Computed values

HSE06 on r2SCAN geometries gives InP (F-43m) with Sn on 6.25% of the In sites (1.2×10²¹ cm⁻³) (periodic array of neutral dopants, at the undoped r2SCAN+rVV10 lattice, no spin-orbit coupling) (remark: not checked against measurements) a shift on doping of the lowest level into which the conduction band edge splits (majority spin) of -0.259 eV, a spectral weight of the lowest level into which the conduction band edge splits (majority spin) of 90 %, a shift on doping of the second-lowest level into which the conduction band edge splits (majority spin) of 0.977 eV and a spectral weight of the second-lowest level into which the conduction band edge splits (majority spin) of 9 %. TASK on r2SCAN geometries predicts that Fd-3m Ge_(1−x)C_x with x = 1.56% (6.8×10²⁰ substitutional C atoms per cm³) (periodic dopants in charge state q = 0, undoped lattice parameters from r2SCAN, w/o SOC, CB edge taken as Ec(L)) (remark: not checked against measurements) has a shift on doping of the lowest level into which the conduction band edge splits of -0.646 eV, a spectral weight of the lowest level into which the conduction band edge splits of 10 %, a shift on doping of the second-lowest level into which the conduction band edge splits of -0.050 eV, a spectral weight of the second-lowest level into which the conduction band edge splits of 70 %, a shift on doping of the third-lowest level into which the conduction band edge splits of 0.012 eV and a spectral weight of the third-lowest level into which the conduction band edge splits of 13 %. LAK on r2SCAN geometries predicts that boron-doped 4H-SiC (P6_3mc) containing 1.3×10²¹ cm⁻³ of substitutional B_C (2.78% of that sublattice) (periodically repeated neutral dopants, k site coordinated by 4 Si, r2SCAN lattice constants of the pristine host, site symmetry 3m, no SOC) (remark: not checked against measurements; another form is close in energy, and other methods may prefer it; its carriers are neither clearly free nor bound) has a shift on doping of the lowest level into which the conduction band edge splits (minority spin) of 0.064 eV, a spectral weight of the lowest level into which the conduction band edge splits (minority spin) of 86 %, a shift on doping of the second-lowest level into which the conduction band edge splits (minority spin) of 0.215 eV and a spectral weight of the second-lowest level into which the conduction band edge splits (minority spin) of 12 %. HSE06 on r2SCAN+rVV10 geometries gives the 2H polytype of MoS2 (P63/mmc) with phosphorus replacing 6.25% of the sulfur (2.3×10²¹ dopant atoms per cm³) (layered bulk, neutral dopants in a periodic supercell, undoped r2SCAN+rVV10 lattice parameters, without SOC) (remark: not checked against measurements) a shift on doping of the lowest level into which the conduction band edge splits of 0.053 eV, a spectral weight of the lowest level into which the conduction band edge splits of 81 %, a shift on doping of the second-lowest level into which the conduction band edge splits of 0.096 eV and a spectral weight of the second-lowest level into which the conduction band edge splits of 13 %. LAK on r2SCAN geometries predicts that 4H-SiC:Ga (P63mc, 1.56% of C sites, [Ga] = 7.6×10²⁰ cm⁻³) (ordered neutral h-site dopants, 4 Si neighbors, undoped-host lattice (r2SCAN), site sym. 3m, w/o SOC) (remark: not checked against measurements; another form is close in energy, and other methods may prefer it) has a shift on doping of the lowest level into which the conduction band edge splits (minority spin) of -0.119 eV, a spectral weight of the lowest level into which the conduction band edge splits (minority spin) of 30 %, a shift on doping of the second-lowest level into which the conduction band edge splits (minority spin) of 0.042 eV and a spectral weight of the second-lowest level into which the conduction band edge splits (minority spin) of 65 %. LAK on r2SCAN+rVV10 geometries gives the 2H polytype of WS2 (P63/mmc) with chlorine replacing 6.25% of the sulfur (2.3×10²¹ dopant atoms per cm³) (layered bulk, neutral dopants in a periodic supercell, undoped r2SCAN+rVV10 lattice parameters, without SOC) (remark: not checked against measurements; dopant states pin the Fermi level, so the carrier count is an estimate) a shift on doping of the lowest level into which the conduction band edge splits (majority spin) of -0.591 eV, a spectral weight of the lowest level into which the conduction band edge splits (majority spin) of 18 %, a shift on doping of the second-lowest level into which the conduction band edge splits (majority spin) of -0.238 eV, a spectral weight of the second-lowest level into which the conduction band edge splits (majority spin) of 32 %, a shift on doping of the third-lowest level into which the conduction band edge splits (majority spin) of -0.149 eV and a spectral weight of the third-lowest level into which the conduction band edge splits (majority spin) of 26 %. TASK on r2SCAN geometries gives N-doped 3C-SiC (F-43m) with 3.7% of the Si sites substituted (1.8×10²¹ cm⁻³) (neutral dopant in a 3m configuration, repeated periodically, cell clamped at the dopant-free r2SCAN lattice, SO coupling ignored) (remark: not checked against measurements) a shift on doping of the lowest level into which the conduction band edge splits (majority spin) of -0.786 eV, a spectral weight of the lowest level into which the conduction band edge splits (majority spin) of 11 %, a shift on doping of the second-lowest level into which the conduction band edge splits (majority spin) of 0.204 eV and a spectral weight of the second-lowest level into which the conduction band edge splits (majority spin) of 84 %. LAK on r2SCAN geometries gives 3C-SiC (F-43m) with Ge on 6.25% of the C sites (3.0×10²¹ cm⁻³) (periodic array of neutral dopants, at the undoped r2SCAN lattice, no spin-orbit coupling) (remark: not checked against measurements; the conduction band edge is ill-defined) a shift on doping of the lowest level into which the conduction band edge splits of -0.529 eV, a spectral weight of the lowest level into which the conduction band edge splits of 31 %, a shift on doping of the second-lowest level into which the conduction band edge splits of 0.112 eV and a spectral weight of the second-lowest level into which the conduction band edge splits of 65 %. TASK on r2SCAN geometries gives 4H-SiC:P (P63mc, 1.56% of Si sites, [P] = 7.6×10²⁰ cm⁻³) (periodically repeated neutral dopants, k site coordinated by 4 C, r2SCAN lattice constants of the pristine host, site symmetry 3m, no SOC) (remark: not checked against measurements; another form is close in energy, and other methods may prefer it) a shift on doping of the lowest level into which the conduction band edge splits of -0.091 eV, a spectral weight of the lowest level into which the conduction band edge splits of 33 %, a shift on doping of the second-lowest level into which the conduction band edge splits of -0.042 eV and a spectral weight of the second-lowest level into which the conduction band edge splits of 64 %. DFT-r2SCAN gives Te-doped 3C-SiC (F-43m) with 3.12% of the C sites substituted (1.5×10²¹ cm⁻³) (periodic dopants in the neutral charge state, lattice vectors of the r2SCAN-relaxed undoped host, spin-orbit effects omitted) (remark: not checked against measurements) a shift on doping of the lowest level into which the conduction band edge splits of -0.771 eV, a spectral weight of the lowest level into which the conduction band edge splits of 31 %, a shift on doping of the second-lowest level into which the conduction band edge splits of 0.049 eV and a spectral weight of the second-lowest level into which the conduction band edge splits of 66 %. HSE06 on r2SCAN geometries predicts that Fd-3m Ge_(1−x)As_x with x = 1.85% (8.1×10²⁰ substitutional As atoms per cm³) (periodic dopants in charge state q = 0, undoped lattice parameters from r2SCAN, w/o SOC, CB edge taken as Ec(L)) (remark: not checked against measurements) has a shift on doping of the lowest level into which the conduction band edge splits of -0.159 eV, a spectral weight of the lowest level into which the conduction band edge splits of 91 %, a shift on doping of the second-lowest level into which the conduction band edge splits of 0.489 eV and a spectral weight of the second-lowest level into which the conduction band edge splits of 8 %. TASK on r2SCAN geometries gives gallium-doped 4H-SiC (P6_3mc) containing 3.0×10²¹ cm⁻³ of substitutional Ga_C (6.25% of that sublattice) (ordered neutral h-site dopants, 4 Si neighbors, undoped-host lattice (r2SCAN), site sym. 3m, w/o SOC) (remark: not checked against measurements; another form is close in energy, and other methods may prefer it; the conduction band edge is ill-defined) a shift on doping of the lowest level into which the conduction band edge splits (minority spin) of -0.463 eV, a spectral weight of the lowest level into which the conduction band edge splits (minority spin) of 16 %, a shift on doping of the second-lowest level into which the conduction band edge splits (minority spin) of -0.189 eV, a spectral weight of the second-lowest level into which the conduction band edge splits (minority spin) of 8 %, a shift on doping of the third-lowest level into which the conduction band edge splits (minority spin) of 0.026 eV and a spectral weight of the third-lowest level into which the conduction band edge splits (minority spin) of 10 %. LAK on r2SCAN geometries gives gallium-doped 4H-SiC (P6_3mc) containing 3.0×10²¹ cm⁻³ of substitutional Ga_Si (6.25% of that sublattice) (ordered neutral h-site dopants, 4 C neighbors, undoped-host lattice (r2SCAN), site sym. 3m, w/o SOC) (remark: not checked against measurements; another form is close in energy, and other methods may prefer it; its carriers are neither clearly free nor bound) a shift on doping of the lowest level into which the conduction band edge splits of 0.042 eV, a spectral weight of the lowest level into which the conduction band edge splits of 24 %, a shift on doping of the second-lowest level into which the conduction band edge splits of 0.125 eV, a spectral weight of the second-lowest level into which the conduction band edge splits of 41 %, a shift on doping of the third-lowest level into which the conduction band edge splits of 0.391 eV and a spectral weight of the third-lowest level into which the conduction band edge splits of 23 %. HSE06 on r2SCAN geometries predicts that gallium-doped 4H-SiC (P6_3mc) containing 1.0×10²¹ cm⁻³ of substitutional Ga_Si (2.08% of that sublattice) (ordered neutral h-site dopants, 4 C neighbors, undoped-host lattice (r2SCAN), site sym. 3m, w/o SOC) (remark: not checked against measurements; another form is close in energy, and other methods may prefer it) has a shift on doping of the lowest level into which the conduction band edge splits of 0.060 eV, a spectral weight of the lowest level into which the conduction band edge splits of 88 %, a shift on doping of the second-lowest level into which the conduction band edge splits of 0.238 eV and a spectral weight of the second-lowest level into which the conduction band edge splits of 11 %. HSE06 on r2SCAN geometries predicts that bulk GaAs (F-43m) in which 3.7% of the gallium sites are occupied by tin (impurity density 8.1×10²⁰ cm⁻³) (periodic dopants in the neutral charge state, lattice vectors of the r2SCAN-relaxed undoped host, spin-orbit effects omitted) (remark: not checked against measurements) has a shift on doping of the lowest level into which the conduction band edge splits of -0.139 eV, a spectral weight of the lowest level into which the conduction band edge splits of 91 %, a shift on doping of the second-lowest level into which the conduction band edge splits of 0.265 eV and a spectral weight of the second-lowest level into which the conduction band edge splits of 8 %. HSE06 on r2SCAN geometries predicts that crystalline InGaZnO4 (R3m) at a substitutional W doping level of 3.1×10²¹/cm³ (Ga-site fraction 25%) (layered Ga/Zn ordering, periodically repeated neutral impurities of Cs symmetry, r2SCAN lattice of the pure host crystal, spin-orbit coupling not included) (remark: not checked against measurements; another form is close in energy, and other methods may prefer it; dopant states pin the Fermi level, so the carrier count is an estimate) has a shift on doping of the lowest level into which the conduction band edge splits (majority spin) of -0.602 eV, a spectral weight of the lowest level into which the conduction band edge splits (majority spin) of 61 %, a shift on doping of the second-lowest level into which the conduction band edge splits (majority spin) of 1.012 eV and a spectral weight of the second-lowest level into which the conduction band edge splits (majority spin) of 27 %. r2SCAN on r2SCAN+rVV10 geometries gives the 2H polytype of MoSe2 (P63/mmc) with rhenium replacing 12.5% of the molybdenum (2.0×10²¹ dopant atoms per cm³) (layered bulk, neutral dopants in a periodic supercell, undoped r2SCAN+rVV10 lattice parameters, without SOC) (remark: not checked against measurements) a shift on doping of the lowest level into which the conduction band edge splits of -0.280 eV, a spectral weight of the lowest level into which the conduction band edge splits of 14 %, a shift on doping of the second-lowest level into which the conduction band edge splits of -0.134 eV, a spectral weight of the second-lowest level into which the conduction band edge splits of 60 %, a shift on doping of the third-lowest level into which the conduction band edge splits of -0.055 eV and a spectral weight of the third-lowest level into which the conduction band edge splits of 14 %. HSE06 on r2SCAN geometries predicts that N-doped Ge (Fd-3m, 3.12 at.% substitutional N, 1.4×10²¹ cm⁻³) (periodic dopants in charge state q = 0, undoped lattice parameters from r2SCAN, w/o SOC, CB edge taken as Ec(L)) (remark: not checked against measurements; its carriers are neither clearly free nor bound; the conduction band edge is ill-defined) has a shift on doping of the lowest level into which the conduction band edge splits of -1.036 eV, a spectral weight of the lowest level into which the conduction band edge splits of 17 %, a shift on doping of the second-lowest level into which the conduction band edge splits of -0.094 eV and a spectral weight of the second-lowest level into which the conduction band edge splits of 68 %. LAK on r2SCAN geometries gives Ge (Fd-3m) with Sn on 1.56% of the Ge sites (6.8×10²⁰ cm⁻³) (periodic array of neutral dopants, at the undoped r2SCAN lattice, no spin-orbit coupling, conduction band edge taken at L) (remark: not checked against measurements) a shift on doping of the lowest level into which the conduction band edge splits of -0.004 eV, a spectral weight of the lowest level into which the conduction band edge splits of 85 %, a shift on doping of the second-lowest level into which the conduction band edge splits of 0.157 eV and a spectral weight of the second-lowest level into which the conduction band edge splits of 13 %. DFT-r2SCAN predicts that Fd-3m Si_(1−x)Te_x with x = 0.781% (3.9×10²⁰ substitutional Te atoms per cm³) (periodic dopants in the neutral charge state, lattice vectors of the r2SCAN-relaxed undoped host, spin-orbit effects omitted) (remark: not checked against measurements) has a shift on doping of the lowest level into which the conduction band edge splits of -0.109 eV, a spectral weight of the lowest level into which the conduction band edge splits of 85 %, a shift on doping of the second-lowest level into which the conduction band edge splits of 0.315 eV and a spectral weight of the second-lowest level into which the conduction band edge splits of 9 %. TASK on r2SCAN geometries gives bulk InAs (F-43m) in which 3.7% of the indium sites are occupied by silicon (impurity density 6.6×10²⁰ cm⁻³) (periodically repeated neutral impurity, at the pure host's r2SCAN+rVV10 lattice constants, SOC not included) (remark: not checked against measurements) a shift on doping of the lowest level into which the conduction band edge splits of -0.189 eV, a spectral weight of the lowest level into which the conduction band edge splits of 91 %, a shift on doping of the second-lowest level into which the conduction band edge splits of 0.861 eV and a spectral weight of the second-lowest level into which the conduction band edge splits of 7 %. HSE06 on r2SCAN geometries gives bulk InP (F-43m) in which 3.7% of the phosphorus sites are occupied by sulfur (impurity density 7.3×10²⁰ cm⁻³) (periodically repeated neutral impurity, at the pure host's r2SCAN+rVV10 lattice constants, SOC not included) (remark: not checked against measurements) a shift on doping of the lowest level into which the conduction band edge splits of -0.193 eV, a spectral weight of the lowest level into which the conduction band edge splits of 91 %, a shift on doping of the second-lowest level into which the conduction band edge splits of 0.558 eV and a spectral weight of the second-lowest level into which the conduction band edge splits of 8 %. TASK on r2SCAN geometries gives antimony-doped 4H-SiC (P6_3mc) containing 3.0×10²¹ cm⁻³ of substitutional Sb_Si (6.25% of that sublattice) (periodically repeated neutral dopants, k site coordinated by 4 C, r2SCAN lattice constants of the pristine host, site symmetry 3m, no SOC) (remark: not checked against measurements; another form is close in energy, and other methods may prefer it) a shift on doping of the lowest level into which the conduction band edge splits of -0.309 eV, a spectral weight of the lowest level into which the conduction band edge splits of 84 %, a shift on doping of the second-lowest level into which the conduction band edge splits of 0.039 eV and a spectral weight of the second-lowest level into which the conduction band edge splits of 7 %. LAK on r2SCAN geometries predicts that tellurium-doped 4H-SiC (P6_3mc) containing 3.0×10²¹ cm⁻³ of substitutional Te_C (6.25% of that sublattice) (ordered neutral h-site dopants, 4 Si neighbors, undoped-host lattice (r2SCAN), site sym. 3m, w/o SOC) (remark: not checked against measurements; another form is close in energy, and other methods may prefer it; the conduction band edge is ill-defined) has a shift on doping of the lowest level into which the conduction band edge splits of -0.554 eV, a spectral weight of the lowest level into which the conduction band edge splits of 15 %, a shift on doping of the second-lowest level into which the conduction band edge splits of -0.094 eV, a spectral weight of the second-lowest level into which the conduction band edge splits of 36 %, a shift on doping of the third-lowest level into which the conduction band edge splits of 0.277 eV and a spectral weight of the third-lowest level into which the conduction band edge splits of 28 %.